DFT results

## Mg₃WNi₁₂ (No. 123)
SevenNet-l3i5 (machine-learned potential) results
remark: without LO-TO splitting
highest Γ-point phonon frequency: 323 cm-1